Simulation summary

| Formula | Symmetry | Case | Functional | Remark | Result | experimental value |
|---|---|---|---|---|---|---|
| Ga2 In4 P3 Sb3 | P1 | Ge_In (site 2 of 2), 1 in 8 | r²SCAN | - | lattice parameter a 6.073 Å; unit-cell parameter b 6.105 Å; lattice constant c 9.485 Å; ⟨d⟩ from the doped site to its 4 NNs 2.612 Å; per-atom volume change ΔV/V_0 -0.661 % | - |
| CuP2 | P21/c | (001) surface, 6.9 Å film | r²SCAN | - | mean nearest-neighbour (NN) spacing 2.191 Å; slab thickness d between the centres of the outermost atoms 5.900 Å; minimum nearest-neighbour distance 2.128 Å | - |
| Al1 Y2 Zn1 | Fm-3m | (110) facet, 10.0 Å film | PBEsol | - | calculated bandgap energy 0.00 eV | - |
| Ge1 Si1 Ti1 Zr1 | Pm | (010) facet, 9.2 Å film | r²SCAN | - | calculated bandgap energy 0.00 eV | - |
| silicon dioxide | P1 | neutral V_Si (site 3 of 3), 48-atom cell | DD-PBE0 | - | calculated largest spacing between adjacent energy levels near the Fermi level 9.911 eV; calculated gap between the highest occupied and lowest unoccupied levels 9.911 eV | undoped SiO2 (phase not stated): band gap 9.0 eV (indirect) |
| InBiTe2 | R3m | (11-20) surface, 13.1 Å film | r²SCAN+SOC | - | electron affinity (EA) 4.20 eV | - |
| Au1 Hg1 Rb1 S2 | P-1 | N_S, 1 in 12 | PBEsol | - | lattice parameter a 5.723 Å; unit-cell parameter b 6.820 Å; lattice constant c 7.251 Å; mean shortest interatomic distance from the doping site 1.988 Å; per-atom volume change ΔV/V_0 -1.334 % | - |
| Sc2TeSe | P-6m2 | - | rev-vdW-DF2 | doubtful: it includes the strain energy of another functional's geometry | formation energy -1.41 eV/atom | - |
| FeZrF6 | Fm-3m | neutral Fe vacancy, 32-atom cell | r²SCAN+rVV10 | doubtful: the run may have ended in a false, metastable or unconverged electronic or spin state | DOS within ~0.4 eV of E_F 0.277 states/eV per atom; degree of spin polarisation around E_F -100 % | - |
| Al1 Ga2 N4 P2 Sc3 | Cm | - | PET-OMAD-S (machine-learned potential) | - | formation energy -0.85 eV/atom | - |
| C4 Mo1 Si3 | Cm | - | HISS | - | DOS within ~0.2 eV of E_F 0.100 states/eV per atom | - |
| Hf2 Mo1 Si2 Ti1 | P2_1/m | (010) facet, 10.5 Å film | r²SCAN | - | DOS within ~0.2 eV of E_F 0.734 states/eV per atom | - |
| Ag4 Au1 Pd1 | C2/m | - | r²SCAN+rVV10+SOC | - | DOS within ~0.4 eV of E_F 0.276 states/eV per atom | - |
| In1 La2 Pd2 | P4/mbm | (100) facet, 11.7 Å film | r²SCAN | - | DOS within ~0.2 eV of E_F 0.658 states/eV per atom | - |
| Ba2 Ir2 O9 Sr2 | P-3m1 | - | PBEsol | - | total magnetic moment per atom 0.26 μB per atom | - |
| germanium(IV) nitride | I4_1/amd | Nb_Ge (4-fold site), 1 in 12 | r²SCAN | - | substitution energy E_sub -0.62 eV | - |